Calculated properties

- rhombohedral FeBiO3, Mn(Fe), 1 in 6: DFT (LDA) total magnetic moment per cell 1 Bohr magnetons, largest atomic spin magnetic moment 3.872 Bohr magnetons
- SnCa2Te3 (space group P-3m1), (10-10) surface plane, 11.6 Å film: DFT-HSE06 theoretical min. direct gap 1.296 eV
- MnZrGe (space group Pnma), (010) surface plane, 3.7 Å film: SCAN+rVV10 net spin moment 0.99 μB/atom
- La6Sn2NO (space group Fm-3m): WC near-Fermi-level density of states (DOS, window half-width ≈ 0.4 eV) 0.760 states/eV per atom
- Co3Se4O10Cl2 (space group C2/m), H(i)^{×}, 38-atom cell: r2SCAN+rVV10 total magnetic moment per cell 17 Bohr magnetons, largest atomic spin magnetic moment 2.623 Bohr magnetons
- In3Sc5N8 (space group Pmmm), V(N)^{×} (site 1 of 4), 32-atom cell: DFT-r2SCAN average outward movement of the atoms coordinating the defect site 0.004 angstrom, largest displacement magnitude among host-lattice atoms 0.118 angstrom
- MnPbMg2O6 (space group R3): HLE16 m_e* 2.63 mₑ
- Sc3RuCoGa4 (space group P3): DFT-PBEsol near-Fermi-level density of states (DOS, window half-width ≈ 0.4 eV) 0.557 states/eV per atom